Computed values

| formula | symmetry | theory | result |
|---|---|---|---|
| Sb2Te2S | P-3m1 | r²SCAN+rVV10 | ΔE_f -0.19 eV atom⁻¹ |
| Ba3FeO5 | I4/mcm, no. 140 | r²SCAN | ΔE_f -2.50 eV atom⁻¹ |
| NaZnB2O4F | P21 | r²SCAN+rVV10 | magnetization M 0.00 Bohr magnetons per atom |
| ZnCo2O4 | P2/m, no. 10 | a learned potential, on a structure that the potential relaxed and DFT didn't | volume after relaxation with a machine-learning interatomic potential instead of DFT 9.38 Å³ per atom; energy of formation ΔE_f from a machine-learned interatomic potential at the geometry optimized with that potential rather than DFT -1.371 eV atom⁻¹; MLIP energy above competing phases (MLIP-relaxed structure, no DFT relaxation) 183 meV/atom |